DFT results

[HSE06 ΔSCF on r²SCAN+rVV10 geometries] α-cristobalite SiO2(101) with 4.9 Q³ silanols/nm², Ti atom (in C12H33N4Ti; bonded to 4 N, and to O of the surface) of reacted Ti(NEtMe)4 (turned into C12H33N4Ti (with H from the slab, on O)), coverage 0.61 per nm² (remark: its lab check passed, but had no case like this; its calibration, in a metal, may not carry over; other products may be lower; less sure for a transition metal in a compound): Ti 2p3/2 core ionization energy (relative to the vacuum level of the surface with no adsorbate, calibrated using one experimental peak) = 461.48 eV
[PW6B95-D3(BJ)//ωB97X-D3(BJ)] reactant complex of the gas-phase oxidative addition Ir(acac)(CO) + NH3 → IrH(acac)(NH2)(CO), singlet; acac: acetylacetonate (remark: not checked against measurements): enthalpy at 298 K with respect to the infinitely separated reactants = -192.0 kJ mol⁻¹
[r²SCAN+rVV10] wurtzite GaN with Ca on 25% of the cation sites and Si on 25% of the cation sites, stress-free, one quasi-random Ga24Ca12Si12N48 cell, uniform polarization reversal through the layered hexagonal structure: average displacement of the anions with respect to the cations = 1.198 Å, path-averaged Z* per anion = -3.04 e
[HSE06-D3(BJ)//r²SCAN+rVV10] (2×1) Si(100) with one fluorine atom chemisorbed on each atom of the surface dimers, etch step (*Si)2(*SiF)SiF + HF(g) → (*Si)2SiF2 + *SiHF (HF breaking the Si-Si dimer bond; biaxially strained by +2%), 1.23 nm² cell (remark: its k-points omit Γ, so the gap may be too wide): calculated initial thin-slab band gap including surface states = 1.84 eV, vacuum-referenced highest occupied eigenvalue of the slab prior to the step = -7.25 eV, slab conduction band minimum (CBM) including surface states, relative to vacuum, before reaction = -5.41 eV, calculated energy gap E_g of the thin slab with its surface states at the transition state = 1.85 eV, calculated electronic band gap of the product-adsorbed thin slab, with surface states included = 1.90 eV
[r²SCAN-D4//ωB97X-D3(BJ)] gas-phase dissociative electron attachment e⁻ + Mo(iPrCp)H2 → Mo(iPrCp)H⁻ + H (remark: not checked against measurements; a ground state's spin is unsure): thermochemical threshold at 0 K = 1.85 eV
[HSE06 ΔSCF on r²SCAN geometries] non-crystalline In–Ga–Zn oxide with [In]:[Ga]:[Zn] = 5:1:3, O atom (neighbours Ga at 1.85 Å (which has 4 O), In at 2.06 Å (4 O), In at 2.14 Å (5 O); 2.52 Å from the defect) at an O vacancy (charge 0; the missing O was bonded to 4 In; nearest metals In at 1.8 Å, In at 2.2 Å, In at 2.3 Å, In at 2.5 Å and In at 3.7 Å) (remark: not checked against measurements; a learned potential made the glass): O 1s chemical shift in binding energy, referenced to the average of all O sites in the defect-free film = 0.18 eV
[r²SCAN] 4H-SiC (space group P63mc), W on Si's site, 4H polytype, charge +2, on the Si site with 4 C at 1.88 to 1.89 Å (remark: such values missed their lab check): C 1s BE(defective) − BE(pristine), initial state only, 3-atom mean for the lower-valued of 2 kinds of site at 2.0 Å from the defect centre = 1.45 eV, C 1s BE(defective) − BE(pristine), initial state only, single atom, higher-valued of 2 kinds of site at 2.0 Å from the defect centre = 1.52 eV, initial-state shift in C 1s core-electron binding energy (ΔCEBE) from its perfect-crystal value, for a single atom 3.1 Å from the defect center = 1.00 eV
[RPBE] P-doped Ir(111)/bcc Ta(110) coincidence interface, one solute atom per 0.77 nm², matched at 6:5 surface cells, rotated by 19.5°, Ta strained by 0.8% and -1.3% (remark: not checked against measurements; an idealized interface, with no sites tried inside the Ta): minimum segregation energy over all sites, relative to a substitutional site in bulk Ir (negative if bound) = -1.24 eV